Calculated properties

TiGeO4 in Cmmm, no. 65, -0.8% biaxial strain parallel to (001) by DFT-PBE (remark: doubtful) => ε(0) 103.1
zinc-blende GaP in F-43m by PBE+D3 => ε(0) 12.7 [lab value: static permittivity 11.1 (zincblende, 298 K)]
ordered Sn0.5Ge2Si0.5N4 in R3m, no. 160 by DFT-PBEsol => ε(0) 15.8
ordered AlP0.5As0.5 in P3m1, no. 156, (0001) biaxial strain, ε∥ = +1.5%, ε⊥ = 0 by DFT-PBEsol => ε(0) 11.3
HfGeO4 in Cmmm by DFT (LDA) => ε(0) 19.3
rubidium hexafluorotitanate(IV) in P-3m1, no. 164 by DFT-PBE => ε(0) 8.9
magnesium metavanadate in C2/m, no. 12 by DFT-PBE => ε(0) 12.1
4H-carborundum, uniaxial [0001] strain of +1% by PBE+D3(BJ) => ε(0) 10.5 [lab value: unstrained SiC (4H, P63mc): static permittivity 9.7 (300 K)]